Crystal; System; Functional; Remark; Result
clean GaAs(110); "reaction PH3(g) → PH2* + H* (dissociative adsorption; PH2 goes to the In atom and H to the As atom) at two bonded surface atoms (bare In and bare As), 1.35 nm² cell"; r²SCAN+rVV10; -; "d(P–In) at the TS (bond formed) 2.57 Å; d(H–As) at the TS (bond formed) 1.73 Å; d(P–H) at the TS (bond cleaved) 1.85 Å; lower bound on the imaginary frequency of the transition state 830 cm^-1"
vacancy-compensated Ba-doped ZrO2 in the antipolar Pbca structure, 6.25% Ba on cation sites, 3.12% V_O on O sites; in-plane cell vectors of the polar phase's (111) plane scaled by +2% biaxial strain, own orientation of lowest energy, one special quasi-random Zr30Ba2O62 cell; r2SCAN; "not checked against measurements; the polar phase is strongly distorted"; energy difference from the polar Pca2_1 film, E − E_film(Pca2_1) -1.0 meV per formula unit
a-Ga-Zn-O (cation ratio Ga:Zn = 1:5); "Ga atom (bonded to 4 O; 3.83 Å from the defect) at interstitial H (charge +1; as a hydroxyl; nearest metals Zn at 2.4 Å, Zn at 2.5 Å, Zn at 2.6 Å, Zn at 2.8 Å and Zn at 2.8 Å)"; r2SCAN; "such values missed their lab check; a learned potential made the glass; the sign means little, as η is near 1"; "⁷¹Ga NMR quadrupolar coupling parameter C_Q -17.3 MHz; EFG asymmetry parameter η 0.99"
missing O atom with F added, near the boundary of amorphous HfO2 on amorphous SiO2 (model 2); a-HfO2 side of interface 1, d = 1.0 Å; HSE06; "one site in one model; shallow levels aren't counted"; stable defect charge from VBM to CBM of amorphous HfO2 1 e